Relaxed structures from a DFT study of O2 adsorbed on Rh(111) precovered with 3.0 PF3 per nm²

They can include metastable forms and reference structures, such as a clean host or a free molecule. Learned potentials proposed many of the starting structures, and made any amorphous part.

A slab (F9O2P3Rh64), relaxed in rev-vdW-DF2 with the first 32 atoms held:
78
Lattice="10.7803 0 0 -5.3901 9.336 0 0 0 22.5" pbc="T T F"
Rh 0 1.556 6
Rh 2.695 1.556 6
Rh 5.39 1.556 6
Rh 8.085 1.556 6
Rh -1.347 3.89 6
Rh 1.347 3.89 6
Rh 4.043 3.89 6
Rh 6.738 3.89 6
Rh -2.695 6.224 6
Rh 0 6.224 6
Rh 2.695 6.224 6
Rh 5.39 6.224 6
Rh -4.043 8.558 6
Rh -1.348 8.558 6
Rh 1.348 8.558 6
Rh 4.043 8.558 6
Rh 1.347 0.778 8.2
Rh 4.043 0.778 8.2
Rh 6.738 0.778 8.2
Rh 9.433 0.778 8.2
Rh 0 3.112 8.2
Rh 2.695 3.112 8.2
Rh 5.39 3.112 8.2
Rh 8.085 3.112 8.2
Rh -1.347 5.446 8.2
Rh 1.347 5.446 8.2
Rh 4.043 5.446 8.2
Rh 6.738 5.446 8.2
Rh -2.695 7.78 8.2
Rh 0 7.78 8.2
Rh 2.695 7.78 8.2
Rh 5.39 7.78 8.2
Rh 2.688 0.003 10.379
Rh 5.382 0 10.356
Rh 8.084 0.019 10.391
Rh 10.777 0.003 10.36
Rh -1.339 2.345 10.362
Rh 1.346 2.341 10.379
Rh 4.031 2.336 10.374
Rh 6.73 2.345 10.356
Rh -2.69 4.674 10.364
Rh -0.005 4.667 10.397
Rh 2.694 4.673 10.355
Rh 5.405 4.665 10.412
Rh -1.354 6.999 10.38
Rh 1.344 6.997 10.37
Rh 4.04 7 10.379
Rh 6.736 6.996 10.378
Rh -0.011 1.538 12.522
Rh 5.351 1.532 12.518
Rh 1.345 3.896 12.524
Rh 4.018 3.897 12.522
Rh -2.719 6.25 12.524
Rh 2.682 6.227 12.525
Rh -4.062 8.564 12.52
Rh -1.357 8.559 12.525
Rh 1.338 8.567 12.518
Rh 4.017 8.582 12.529
Rh 8.037 1.547 12.594
Rh 6.713 3.842 12.588
Rh -1.345 3.887 12.591
Rh 2.679 1.558 12.709
Rh -0.008 6.234 12.696
Rh 5.375 6.229 12.706
O 7.638 2.82 14.202
O -1.926 3.525 14.44
P 2.668 1.575 14.847
P 0.004 6.295 14.839
P 5.35 6.293 14.846
F 3.344 0.388 15.633
F 1.294 1.591 15.616
F 3.361 2.765 15.615
F 0.567 5.058 15.633
F 3.964 6.312 15.601
F -1.357 6.46 15.613
F 0.816 7.422 15.584
F 6.02 7.508 15.597
F 6.025 5.134 15.666

A slab (F9O2P3Rh64), relaxed in rev-vdW-DF2 with the first 32 atoms held:
78
Lattice="10.7803 0 0 -5.3901 9.336 0 0 0 22.5" pbc="T T F"
Rh 0 1.556 6
Rh 2.695 1.556 6
Rh 5.39 1.556 6
Rh 8.085 1.556 6
Rh -1.347 3.89 6
Rh 1.347 3.89 6
Rh 4.043 3.89 6
Rh 6.738 3.89 6
Rh -2.695 6.224 6
Rh 0 6.224 6
Rh 2.695 6.224 6
Rh 5.39 6.224 6
Rh -4.043 8.558 6
Rh -1.348 8.558 6
Rh 1.348 8.558 6
Rh 4.043 8.558 6
Rh 1.347 0.778 8.2
Rh 4.043 0.778 8.2
Rh 6.738 0.778 8.2
Rh 9.433 0.778 8.2
Rh 0 3.112 8.2
Rh 2.695 3.112 8.2
Rh 5.39 3.112 8.2
Rh 8.085 3.112 8.2
Rh -1.347 5.446 8.2
Rh 1.347 5.446 8.2
Rh 4.043 5.446 8.2
Rh 6.738 5.446 8.2
Rh -2.695 7.78 8.2
Rh 0 7.78 8.2
Rh 2.695 7.78 8.2
Rh 5.39 7.78 8.2
Rh -4.041 6.997 10.338
Rh 8.089 0.003 10.37
Rh 1.342 2.332 10.381
Rh 4.034 2.327 10.37
Rh 6.735 2.331 10.368
Rh 9.428 2.328 10.383
Rh -2.694 4.67 10.361
Rh -0.004 4.667 10.375
Rh 2.687 4.666 10.356
Rh 5.387 4.663 10.365
Rh -1.361 6.997 10.406
Rh 1.336 7.003 10.38
Rh 4.046 6.999 10.386
Rh -5.373 9.327 10.382
Rh -2.708 9.33 10.407
Rh -0.014 9.332 10.352
Rh -0.02 1.582 12.528
Rh 5.382 1.561 12.523
Rh -1.359 3.89 12.523
Rh 1.342 3.901 12.529
Rh 4.038 3.911 12.52
Rh 6.721 3.878 12.505
Rh 2.711 6.223 12.524
Rh -1.326 8.574 12.524
Rh 1.339 8.563 12.519
Rh 4.013 8.563 12.524
Rh -2.737 6.23 12.593
Rh 5.389 6.233 12.597
Rh -4.067 8.603 12.594
Rh 2.701 1.582 12.711
Rh 8.068 1.56 12.705
Rh -0.006 6.224 12.695
O 6.705 6.484 14.199
O -4.064 7.896 14.428
P 7.975 1.568 14.841
P 2.76 1.707 14.849
P -0.009 6.175 14.835
F 3.039 3.095 15.546
F 7.359 0.33 15.598
F 3.828 0.857 15.635
F 7.16 2.698 15.579
F -0.559 4.897 15.581
F 1.352 6.311 15.617
F -0.827 7.259 15.63
F 1.49 1.301 15.68
F 9.309 1.688 15.667

A slab (F9O2P3Rh64), relaxed in rev-vdW-DF2 with the first 32 atoms held:
78
Lattice="10.7803 0 0 -5.3901 9.336 0 0 0 22.5" pbc="T T F"
Rh 0 1.556 6
Rh 2.695 1.556 6
Rh 5.39 1.556 6
Rh 8.085 1.556 6
Rh -1.347 3.89 6
Rh 1.347 3.89 6
Rh 4.043 3.89 6
Rh 6.738 3.89 6
Rh -2.695 6.224 6
Rh 0 6.224 6
Rh 2.695 6.224 6
Rh 5.39 6.224 6
Rh -4.043 8.558 6
Rh -1.348 8.558 6
Rh 1.348 8.558 6
Rh 4.043 8.558 6
Rh 1.347 0.778 8.2
Rh 4.043 0.778 8.2
Rh 6.738 0.778 8.2
Rh 9.433 0.778 8.2
Rh 0 3.112 8.2
Rh 2.695 3.112 8.2
Rh 5.39 3.112 8.2
Rh 8.085 3.112 8.2
Rh -1.347 5.446 8.2
Rh 1.347 5.446 8.2
Rh 4.043 5.446 8.2
Rh 6.738 5.446 8.2
Rh -2.695 7.78 8.2
Rh 0 7.78 8.2
Rh 2.695 7.78 8.2
Rh 5.39 7.78 8.2
Rh 5.383 0.002 10.349
Rh 2.682 0.005 10.377
Rh 1.341 2.334 10.367
Rh 4.036 2.339 10.373
Rh 6.742 2.328 10.395
Rh 9.415 2.327 10.386
Rh -0.003 4.672 10.373
Rh 2.698 4.676 10.352
Rh 5.383 4.676 10.378
Rh 8.08 4.673 10.36
Rh -1.356 7.003 10.377
Rh 1.344 6.995 10.373
Rh 4.032 7.021 10.412
Rh 6.729 7.005 10.381
Rh 2.682 9.329 10.355
Rh 5.366 9.319 10.385
Rh 0.027 1.59 12.504
Rh 5.388 1.559 12.523
Rh -1.36 3.901 12.526
Rh 1.348 3.899 12.521
Rh 4.037 3.898 12.522
Rh 6.739 3.887 12.527
Rh -2.702 6.225 12.528
Rh 2.682 6.223 12.522
Rh -4.032 8.565 12.527
Rh -1.355 8.563 12.52
Rh 1.296 8.558 12.499
Rh 8.097 1.558 12.636
Rh 2.7 1.566 12.702
Rh -0.004 6.222 12.706
Rh 5.393 6.22 12.701
Rh 4.031 8.604 12.65
O 8.361 0.998 14.49
O 3.682 9.154 14.495
P 2.669 1.576 14.84
P 5.4 6.188 14.843
P 0.001 6.251 14.844
F 3.348 0.39 15.626
F 1.289 1.577 15.598
F 3.346 2.768 15.619
F 6.08 4.985 15.6
F 0.676 5.063 15.63
F 4.029 6.184 15.618
F -1.369 6.274 15.625
F 0.703 7.44 15.6
F 6.097 7.362 15.628

A slab (F9O2P3Rh64), relaxed in rev-vdW-DF2 with the first 32 atoms held:
78
Lattice="10.7803 0 0 -5.3901 9.336 0 0 0 22.5" pbc="T T F"
Rh 0 1.556 6
Rh 2.695 1.556 6
Rh 5.39 1.556 6
Rh 8.085 1.556 6
Rh -1.347 3.89 6
Rh 1.347 3.89 6
Rh 4.043 3.89 6
Rh 6.738 3.89 6
Rh -2.695 6.224 6
Rh 0 6.224 6
Rh 2.695 6.224 6
Rh 5.39 6.224 6
Rh -4.043 8.558 6
Rh -1.348 8.558 6
Rh 1.348 8.558 6
Rh 4.043 8.558 6
Rh 1.347 0.778 8.2
Rh 4.043 0.778 8.2
Rh 6.738 0.778 8.2
Rh 9.433 0.778 8.2
Rh 0 3.112 8.2
Rh 2.695 3.112 8.2
Rh 5.39 3.112 8.2
Rh 8.085 3.112 8.2
Rh -1.347 5.446 8.2
Rh 1.347 5.446 8.2
Rh 4.043 5.446 8.2
Rh 6.738 5.446 8.2
Rh -2.695 7.78 8.2
Rh 0 7.78 8.2
Rh 2.695 7.78 8.2
Rh 5.39 7.78 8.2
Rh 1.353 7.004 10.338
Rh 0.001 0.002 10.371
Rh 8.089 0.006 10.365
Rh -1.345 2.347 10.372
Rh 1.344 2.349 10.352
Rh 4.037 2.342 10.38
Rh 6.735 2.342 10.356
Rh -2.697 4.672 10.381
Rh 0.001 4.684 10.406
Rh 2.693 4.682 10.408
Rh 5.386 4.672 10.378
Rh -4.039 7.007 10.381
Rh -1.331 6.992 10.381
Rh 4.041 7.001 10.36
Rh -2.697 9.332 10.37
Rh 0.003 9.334 10.384
Rh 5.4 1.544 12.526
Rh -0.01 1.561 12.521
Rh 2.683 1.556 12.519
Rh 8.067 1.553 12.521
Rh 1.347 3.863 12.526
Rh 6.727 3.888 12.527
Rh -2.729 6.228 12.528
Rh 5.38 6.229 12.523
Rh -1.365 8.582 12.52
Rh 4.047 8.579 12.51
Rh -0.05 6.226 12.593
Rh 2.669 6.259 12.588
Rh 1.34 8.56 12.595
Rh -1.364 3.875 12.707
Rh 4.037 3.892 12.703
Rh -4.055 8.568 12.706
O 1.776 7.306 14.196
O 0.56 6.591 14.425
P -1.401 3.828 14.849
P 4.061 3.838 14.844
P -4.06 8.571 14.843
F 0.68 0.443 15.621
F 3.561 2.539 15.588
F 8.576 2.694 15.592
F -0.044 3.683 15.633
F 5.43 4.011 15.609
F -1.985 5.061 15.635
F 5.995 7.402 15.614
F -2.69 8.526 15.619
F 3.223 4.888 15.66

A slab (F9O2P3Rh64), relaxed in rev-vdW-DF2 with the first 32 atoms held:
78
Lattice="10.7803 0 0 -5.3901 9.336 0 0 0 22.5" pbc="T T F"
Rh 0 1.556 6
Rh 2.695 1.556 6
Rh 5.39 1.556 6
Rh 8.085 1.556 6
Rh -1.347 3.89 6
Rh 1.347 3.89 6
Rh 4.043 3.89 6
Rh 6.738 3.89 6
Rh -2.695 6.224 6
Rh 0 6.224 6
Rh 2.695 6.224 6
Rh 5.39 6.224 6
Rh -4.043 8.558 6
Rh -1.348 8.558 6
Rh 1.348 8.558 6
Rh 4.043 8.558 6
Rh 1.347 0.778 8.2
Rh 4.043 0.778 8.2
Rh 6.738 0.778 8.2
Rh 9.433 0.778 8.2
Rh 0 3.112 8.2
Rh 2.695 3.112 8.2
Rh 5.39 3.112 8.2
Rh 8.085 3.112 8.2
Rh -1.347 5.446 8.2
Rh 1.347 5.446 8.2
Rh 4.043 5.446 8.2
Rh 6.738 5.446 8.2
Rh -2.695 7.78 8.2
Rh 0 7.78 8.2
Rh 2.695 7.78 8.2
Rh 5.39 7.78 8.2
Rh 6.734 6.99 10.338
Rh 5.379 0 10.355
Rh 8.089 0.003 10.369
Rh 1.338 2.34 10.361
Rh 4.042 2.339 10.369
Rh 6.74 2.337 10.368
Rh 9.423 2.334 10.377
Rh -0.001 4.673 10.376
Rh 2.697 4.666 10.374
Rh 5.382 4.657 10.385
Rh 8.076 4.671 10.363
Rh -1.36 6.989 10.4
Rh 1.344 6.996 10.383
Rh 4.047 6.993 10.387
Rh -5.381 9.325 10.381
Rh -2.71 9.322 10.385
Rh 5.377 1.549 12.521
Rh -0.004 1.585 12.523
Rh 2.689 1.567 12.518
Rh -1.356 3.892 12.52
Rh 1.329 3.885 12.527
Rh 6.736 3.875 12.511
Rh 2.701 6.24 12.53
Rh -1.338 8.59 12.519
Rh 1.339 8.565 12.517
Rh 4.016 8.565 12.524
Rh -2.737 6.234 12.595
Rh 5.396 6.253 12.587
Rh -4.054 8.622 12.6
Rh 8.073 1.559 12.709
Rh 4.028 3.892 12.716
Rh -0.011 6.232 12.695
O 6.714 6.502 14.197
O -4.056 7.91 14.431
P 8.094 1.578 14.848
P -0.05 6.279 14.836
P 3.923 3.764 14.852
F 7.257 0.503 15.642
F 9.461 1.397 15.609
F 4.548 2.511 15.58
F 7.59 2.859 15.616
F 2.515 3.735 15.566
F -0.535 5.007 15.63
F 1.29 6.534 15.627
F -0.938 7.349 15.574
F 4.59 4.882 15.731
